Q: What does r²SCAN + SOC give for SrB5O7F3 (Cmc2_1, orthorhombic)?
A: The VB spin splitting is 0.00 meV and the spin splitting Δ_CB is 0.00 meV.

Task: estimate the r²SCAN + SOC result for Ba4BiAsI2 (P2/m, monoclinic).
Answer: VB spin splitting 0.00 meV, coefficient α of the SOC-induced valence-band spin splitting 0.00 eV Å, spin splitting Δ_CB 0.00 meV and conduction-band spin-splitting coefficient α 0.00 eV Å

Task: estimate the r²SCAN + SOC result for WMoSe2S2 (P3m1, trigonal).
Answer: VB spin splitting 440 meV and spin splitting Δ_CB 3 meV

Q: What does r²SCAN + SOC give for rubidium sodium lithium sulfide (Rb2NaLiS2) (Ibam, orthorhombic)?
A: The VB spin splitting is 0.00 meV, the coefficient α of the SOC-induced valence-band spin splitting is 0.00 eV Å, the spin splitting Δ_CB is 0.00 meV and the conduction-band spin-splitting coefficient α is 0.00 eV Å.

Task: estimate the r²SCAN + SOC result for silver copper oxide (Ag3CuO2) (R-3m, rhombohedral).
Answer: VB spin splitting 0.00 meV, coefficient α of the SOC-induced valence-band spin splitting 0.00 eV Å, spin splitting Δ_CB 0.00 meV and conduction-band spin-splitting coefficient α 0.00 eV Å

Task: estimate the r²SCAN + SOC result for thallium calcium indium chloride (TlCaInCl6) (P-31c, trigonal).
Answer: VB spin splitting 0.00 meV, coefficient α of the SOC-induced valence-band spin splitting 0.00 eV Å, spin splitting Δ_CB 0.00 meV and conduction-band spin-splitting coefficient α 0.00 eV Å

Task: estimate the r²SCAN + SOC result for Sn4GeSe5 (I4, tetragonal).
Answer: VB spin splitting 140 meV and spin splitting Δ_CB 200 meV

Task: estimate the r²SCAN + SOC result for LiSr2NTe (P4/mmm).
Answer: VB spin splitting 0.00 meV, coefficient α of the SOC-induced valence-band spin splitting 0.00 eV Å, spin splitting Δ_CB 0.00 meV and conduction-band spin-splitting coefficient α 0.00 eV Å

Task: estimate the r²SCAN + SOC result for NaMg3AlMo5O20 (P-1, triclinic).
Answer: VB spin splitting 0.00 meV, coefficient α of the SOC-induced valence-band spin splitting 0.00 eV Å, spin splitting Δ_CB 0.00 meV and conduction-band spin-splitting coefficient α 0.00 eV Å

Task: estimate the r²SCAN + SOC result for calcium magnesium nitride (P-3m1, trigonal).
Answer: VB spin splitting 0.00 meV, coefficient α of the SOC-induced valence-band spin splitting 0.00 eV Å, spin splitting Δ_CB 0.00 meV and conduction-band spin-splitting coefficient α 0.00 eV Å

Task: estimate the r²SCAN + SOC result for rubidium potassium sodium hydride (Rb2KNaH4) (Cmcm, orthorhombic).
Answer: VB spin splitting 0.00 meV, coefficient α of the SOC-induced valence-band spin splitting 0.00 eV Å, spin splitting Δ_CB 0.00 meV and conduction-band spin-splitting coefficient α 0.00 eV Å

Q: What does r²SCAN + SOC give for cesium gold bromide (Cs4AuBr3) (Cmmm, orthorhombic)?
A: The VB spin splitting is 0.00 meV, the coefficient α of the SOC-induced valence-band spin splitting is 0.00 eV Å, the spin splitting Δ_CB is 0.00 meV and the conduction-band spin-splitting coefficient α is 0.00 eV Å.

Task: estimate the r²SCAN + SOC result for bismuth diselenide (C2/m, monoclinic).
Answer: VB spin splitting 0.00 meV, coefficient α of the SOC-induced valence-band spin splitting 0.00 eV Å, spin splitting Δ_CB 0.00 meV and conduction-band spin-splitting coefficient α 0.00 eV Å

Q: What does r²SCAN + SOC give for BaSb2Se4 (P2_1/c, monoclinic)?
A: The VB spin splitting is 0.00 meV, the coefficient α of the SOC-induced valence-band spin splitting is 0.00 eV Å, the spin splitting Δ_CB is 0.00 meV and the conduction-band spin-splitting coefficient α is 0.00 eV Å.

Q: What does r²SCAN + SOC give for indium tantalate (Cmmm, orthorhombic)?
A: The VB spin splitting is 0.00 meV, the coefficient α of the SOC-induced valence-band spin splitting is 0.00 eV Å, the spin splitting Δ_CB is 0.00 meV and the conduction-band spin-splitting coefficient α is 0.00 eV Å.

Q: What does r²SCAN + SOC give for C15H8Cl5NO (P-1, triclinic)?
A: The VB spin splitting is 0.00 meV, the coefficient α of the SOC-induced valence-band spin splitting is 0.00 eV Å, the spin splitting Δ_CB is 0.00 meV and the conduction-band spin-splitting coefficient α is 0.00 eV Å.